Computed values

rhombohedral YZrAs₂ (101̄4) (#166), YZrAs₂-terminated, with YZrAs₂ beneath | r2SCAN | As surface-atom displacement along the outward normal, referenced to the slab center: 0.13 Å | Zr surface-atom displacement along the outward normal, referenced to the slab center: -0.24 Å | Y surface-atom displacement along the outward normal, referenced to the slab center: -0.07 Å
monoclinic Li₄SeO₅ (110) (#15), Li-terminated, with O beneath | r2SCAN | Li surface-atom displacement along the outward normal, referenced to the slab center: -0.21 Å